Calculated properties

Task: estimate the DFT-PBEsol result for h-BN-like ZnO with 50% Mg substitution on the cation sublattice, layers constrained to be planar (Zn$_{24}$Mg$_{24}$O$_{48}$ SQS supercell, one configuration, coherent with wurtzite (0001) at +1% biaxial strain) (remark: not checked against measurements).
Answer: unit-cell dimension a 3.287 angstrom and unit-cell edge c 4.570 angstrom

Q: What does DFT-PBEsol give for perovskite CaTiO$_{3}$ with 1 V_Ti + 2 V_O per 8 f.u. (most stable configuration found, fully relaxed, P1 symmetry, pseudocubic a ≤ b ≤ c) (remark: not checked against measurements)?
A: The length of lattice vector a is 3.784 angstrom, the b is 3.797 angstrom, the cell parameter along the c axis is 3.839 angstrom, the V/Z is 55.16 Å³, the mean octahedron–anion–octahedron bond angle is 153.9 ° and the max. cell-angle deviation from 90° is 0.2 °.